Calculated properties

Task: estimate the self-consistent phonons (a learned potential corrected by PBEsol, on DFT's structure as the potential relaxed it when warm) result for O2 Sm2 Te1 (space group I4/mmm).
Answer: vibrational free energy at 1200 K by SCPH in a potential corrected to PBEsol -473.3 meV per atom, volume at 1200 K by SCPH in a potential corrected to PBEsol 20.69 Å³ per atom and anharmonicity σ at 1200 K by SCPH as relaxed by a learned potential corrected to PBEsol 0.40